First-principles data

ZrTiSi₄ in Amm2, no. 38 (biaxial ε_∥ = -3.6%, (100) plane) was studied in LDA, where its volume equals 14.2 Å3/atom.